compound & symmetry & theory & result \\
\hline
CaPtO3 & Cmcm & DFT-HSE06 & theoretical band gap 3.1 eV \\
GdNiZn & P6̄2m & DFT-r2SCAN & bulk modulus B 91 GPa \\
AsFeSe & P2₁/c & DFT-r2SCAN & volume per atom 16 Å³ per atom \\
Ca₂GdO₆Ru & C2/m & r²SCAN+rVV10 & magnetic moment 0.0 μ_B/atom \\